Simulation summary

formula  case  functional  remark  weight of the assigned motion in the band [%]
low-cristobalite SiO2(101) (single-silanol coverage: 4.9 nm⁻²)  band of the rock of CH3 bonded to N (mixed with the antisymmetric deformation of CH3 bonded to N; the highest in wavenumber of 3 such; 2 modes per cell) at the reacting site after the step O-Mo(NMe2)3* → O-MoH(NMe2)2* + MeN=CH2 (earlier: Mo(NMe2)4 binds at O-H and loses NMe2 as HNMe2), 1.6 nm² per periodic cell  r²SCAN+rVV10  the product may have lower forms  61
uncovered (110) face of molybdenum  band of the rock of CH3 bonded to C (mixed with the bend of CH bonded to two C and N; the 4th highest in wavenumber of 8 such; 2 modes per cell) at the reacting site after the step SiH3(NiPr2) → SiH3* + NiPr2*, 1.1 nm² per periodic cell  r²SCAN+rVV10  the product may have lower forms  65